Q: What does r2SCAN+rVV10//rev-vdW-DF2 give for the reaction NiH(tmeda)Cl* → Ni(tmeda)Cl* + H* on Al-terminated NiAl(100) (tmeda: tetramethylethylenediamine) (remark: this method puts whole depositions too far uphill)?
A: The reaction energy with each species adsorbed separately is 0.21 eV.

Q: What does r2SCAN+rVV10 give for a bilayer of BiTeI (Te-Bi-I from the bottom) on BiTeI (I-Bi-Te from the bottom) midway between AcB CbA and AcB AcB stacking (sites lettered from the bottom, anions in capitals) (remark: not checked against measurements)?
A: The ΔE vs. AcB CbA stacking is 15.13 meV per unit cell and the vertical distance between the nearest atomic planes of adjacent layers is 3.409 Å.

Task: estimate the binary-encounter-Bethe (BEB) theory on G0W0 levels//ωB97X-D3(BJ) result for gaseous TaF4(NH2) (name: amidotetrafluorotantalum) (remark: not checked against measurements).
Answer: peak value of the total electron ionisation cross-section Q_ion 11.0 Å² and E(σ_max) for electron-impact ionization 106 eV

Task: estimate the r²SCAN result for an ordered alloy with Sn on 1 of 8 Al sites in AlN (P63mc) (wurtzite structure, neutral Al7SnN8 cell of symmetry Cm, in tension along [0001], other stresses relaxed) (remark: the cell distorts with no load, and only one orientation of that was followed).
Answer: σ_true at 1% tensile strain 3.10 GPa, σ_true at 2.5% tensile strain 7.76 GPa, σ_true at 5% tensile strain 15.2 GPa, σ_true at 7.5% tensile strain 22.1 GPa, σ_true at 10% tensile strain 27.6 GPa and σ_true at 11.2% tensile strain 29.0 GPa

Task: estimate the RPBE result for a Zn monomer on Ru(0001) (remark: the same calculation in r2SCAN+rVV10 missed its lab check on barriers).
Answer: adatom migration barrier for hopping in the most favourable direction 0.074 eV

Q: What does PBEsol on r2SCAN geometries give for Ag diffusion via vacancies in rhodium monosilicide (Pnma) (substitutional on the Si site, paired with a Si vacancy, b < a < c setting) (remark: the same calculation in r2SCAN missed its lab check)?
A: The activation energy of diffusion at a fixed vacancy concentration is 0.43 eV.

Q: What does HISS give for Ca on Ga's site next to a vacancy of Ga in wurtzite GaN (P63mc) (net spin 0 μB at charge 0 and 1 μB at charge -1) (remark: a lower electronic state was found; such barriers missed their lab check, and real ones can be far lower)?
A: The Marcus electron-capture barrier, q = 0 is 0.18 eV and the Marcus barrier height for hole trapping at the defect with charge -1 is 0.20 eV.

Task: estimate the transition-state theory on r2SCAN+rVV10 with PBEsol's prefactor result for a single In adatom at a B step (with a triangular microfacet) of Pt(111) (remark: this method missed its lab check on barriers; the slab's magnetism may be an artefact).
Answer: on-terrace surface-diffusion hopping rate per path at 25 °C 1.4e+10 s⁻¹ and on-terrace surface-diffusion hopping rate per path at 100 °C 3.5e+10 s⁻¹

Task: estimate the LDA result for Hf₀.₇₅Zr₀.₂₅O₂ in the tetragonal P42/nmc structure with Gd replacing 12.5% of the cations, charge-balanced by vacancies on 3.12% of the O sites (zero pressure, one Hf₂₁Zr₇Gd₄O₆₂ SQS) (remark: the same calculation in r2SCAN+rVV10 missed its lab check; nearer to cubic than to tetragonal).
Answer: relative energy (polar Pca2_1 phase = 0) -23.4 meV per formula unit

Q: What does DD-PBE0 on HSE06 geometries give for Mgᵢ in c-elemental silicon (charge +1, spin 1/2, about Td symmetry, nucleus: Si with 4 Si at 2.34 to 2.35 Å, 4.84 Å from the atom with the most spin, mean of 4 alike) (remark: probably depends on the cell's size; sensitive to the k-mesh)?
A: The Voronoi spin population of the atom is 0.026 electrons.

Task: estimate the r2SCAN + T-matrix and Boltzmann transport result for Asᵢ in 4H-carborundum (4H polytype, defect charge 0, 1 unpaired electron, mean over directions) (remark: this method missed its lab check; leaves out scattering by the defect's spin or reorientation; rough, as it's largely extrapolated to long waves).
Answer: phonon heat conductivity for 1 × 10²¹ defects per cubic centimeter at 300 K 51.5 W/(m K)

Task: estimate the r²SCAN result for Bi diffusion via vacancies in niobium diboride (P6/mmm) (substituting for Nb, as a complex with a vacant Nb site) (remark: not checked against measurements; the ideal crystal is unstable in this method).
Answer: solute–vacancy binding energy (positive = attractive) 0.43 eV

Q: What does DD-PBE0 on HSE06 geometries give for W(Ti) in tetragonal strontium titanium trioxide (charge +1, spin 1/2, about C1 symmetry, nucleus: Ti with 6 O at 1.89 to 2.00 Å, 3.92 Å from the atom with the most spin) (remark: hardly checked against measurements for such a metal; much of the isotropic part may be the PAW potential's error; some of the distortion may be the host's own; the orbital term is left out, and may be large)?
A: The A_iso(⁴⁷Ti) is 4.32 MHz.

Task: estimate the r2SCAN+rVV10 result for a Pca2_1 ZrO₂ (100) slab in vacuum (6 cation layers) (polar axis c, 1×2 cell, bare, doped with 1 La for Zr and 1 F for O per 51 Å² cell, dopants in the middle layers) (remark: not checked against measurements).
Answer: mean Δ bond vector, doped vs undoped, cation layer 1 from the surface, symmetrized over both faces 0.06 Å, mean Δ bond vector, doped vs undoped, cation layer 2 from the surface, symmetrized over both faces 0.15 Å and mean Δ bond vector, doped vs undoped, cation layer 3 from the surface, symmetrized over both faces 0.14 Å

Q: What does harmonic transition-state theory on RPBE//rev-vdW-DF2 give for the reaction Rh(EtCp)(CO)2* → Rh(CO)2* + (EtCp)* on Rh(111) (remark: a ligand is bound by another atom than usual; it probably has a faster way to split; DFT didn't follow the whole path)?
A: The log10 of the reverse rate constant in s⁻¹ at 300 °C, per site at unit coverages is 5.8.

Task: estimate the optB88-vdW//rev-vdW-DF2 result for the loss of one O atom from adsorbed MoO₂Cl₂ to the Mo(110) surface, leaving MoOCl₂* and O*, at an aluminum precoverage of 14.3 atoms per nm² (periodic surface cell of 1.12 square nanometres) (remark: the same calculation in rev-vdW-DF2 missed its lab check on clean surfaces' barriers).
Answer: transition-state energy relative to the gas-phase reactant -3.24 eV and transition-state destabilization relative to the clean surface, both energies referenced to the gas (positive = less stable) 1.47 eV